{"formula": "ZnP2O6", "sg": "C2", "xc": "G0W0@r2SCAN, before the exciton", "calculated fundamental gap from G0W0 without electron–hole interaction [eV]": 8.47}
{"formula": "Au4Hf6Rh3Sn7", "sg": "R3", "xc": "r2SCAN meta-GGA", "formation energy [eV/atom]": -0.60}